According to r2SCAN, La3Pd2Si2N3 (I4/mmm) has a compression modulus of 139 GPa.